Computed values

compound & space group & system & method & remark & result \\
\hline
β-Ga$_{2}$O$_{3}$ & C2/m & Ga-site Li complexed with O-site S, charge -1, spin 1/2, on the Ga site with 4 O at a mean 1.84 Å and the O site with 3 Ga at a mean 1.91 Å, about Cs symmetry, nucleus: Ga with 5 O at 1.94 to 2.13 Å and 1 S at 2.30 Å, 2.3 Å from the atom with the most spin, mean of 2 alike & r²SCAN on HSE06 geometries & this charge is never the stable one; the isotropic part lacks core polarization; in a test radical the isotropic part was over 25% off the all-electron value & A$_{iso}$(⁶⁹Ga) -74.8 MHz; anisotropic part (A∥ − a$_{iso}$)/2 of the ⁶⁹Ga hyperfine interaction -1.62 MHz \\
reaction Cu(iPr-amd)* → Cu(CH3CH(CH3)NC(CH2)NCH(CH3)CH3)* + H* on Al/Cu-terminated η2-CuAl(001) (axes b < c < a) & - & iPr-amd: N,N'-diisopropylacetamidinate & harmonic transition-state theory on rev-vdW-DF2 & this method missed its lab check on barriers & decadic logarithm of the forward rate coefficient in s⁻¹ at 200 °C 1.8; decadic logarithm of the forward rate coefficient in s⁻¹ at 300 °C 3.7; decadic logarithm of the forward rate coefficient in s⁻¹ at 400 °C 5.1; common logarithm of the rate constant of the back reaction in s⁻¹ per site, at 300 °C and unit coverages 4.4; log10 of the reaction probability per gas-surface collision at 300 °C 0.0 \\
amorphous Al2O3 with 7.2 F per nm² & - & O atom (bonded to C; one of 5 alike) of intact adsorbed W(CO)6, coverage 0.90 per nm² & HSE06 ΔSCF on r²SCAN+rVV10 geometries & its lab check passed, but had no case like this; one small patch, and a learned potential made the glass; the surface is metastable, as it has a lower form & O 1s core ionization energy (relative to the vacuum level of the surface with no adsorbate, calibrated using one experimental peak) 540.10 eV; O 1s CLS relative to the substrate component 2.38 eV \\
hydrolytic Si–N scission by the acid H$_{3}$O⁺(aq) in a Si(OH)$_{3}$-NHSiH$_{3}$ cluster representing silicon nitride & - & explicit solvation by 6 further H2O, 1 mol dm⁻³ etchant, by an associative mechanism & PBE0-D3(BJ)/SMD//B3LYP-D4 & this method missed its lab check; the change with temperature is unreliable; ωB97M-V's Si-N barriers are far below those from measured etch rates & base-10 logarithm of the per-bond Eyring rate in s⁻¹ at 80 °C and an etchant concentration of 1 mol L⁻¹ 5.1; base-10 logarithm of the per-bond Eyring rate in s⁻¹ at 160 °C and an etchant concentration of 1 mol L⁻¹ 4.6 \\
amorphous ternary oxide containing gallium and zinc in a mole ratio of 5 to 1 & - & Ga atom (bonded to 4 O; 3.94 Å from the defect) at an O vacancy (charge +2; the missing O was bonded to 3 Ga; nearest metals Ga at 1.6 Å, Ga at 2.2 Å, Ga at 2.6 Å, Ga at 3.3 Å and Ga at 3.4 Å) & DFT-r2SCAN & not checked against measurements; a learned potential made the glass; includes a lasting rearrangement of the glass; without the cell's charged background, about 0.2 eV higher per unit of positive charge; with the core hole its sign may differ & Ga 1s XPS binding energy shift (initial-state approximation) referenced to the mean of all Ga sites in the defect-free film -0.07 eV; ΔE$_{B}$(Ga 1s, initial state) with respect to the same site in the defect-free cell -0.31 eV \\
Hf(CH3O)(CH3) adsorbed on Hf/N-terminated HfN(100) & - & - & rev-vdW-DF2 & - & internal C-O bond length of the adsorbate 1.42 Å \\
aqueous conversion of [Co(C8H4O4)(H2O)5] (octahedral, quartet, ligand bound by 1 carboxyl O) to [Co(C8H4O4)(H2O)4] (octahedral, quartet, ligand bound by 2 carboxyl O) & - & balanced by liquid water; ligand, in any protonation state: phthalate & PBE0-D3(BJ)/SMD//B3LYP-D4 with no outer waters & not checked against measurements & standard Gibbs energy change at 25 °C 8.7 kJ mol⁻¹ \\
AlMo$_{3}$ & Pm-3n & Cr$_{3}$Si-type phase, under pure shear stress on (001) along [010] & DFT-r2SCAN & - & frequency of the softest non-translational phonon mode in a small supercell under 28% shear strain (negative values denote imaginary modes) 0.94 THz \\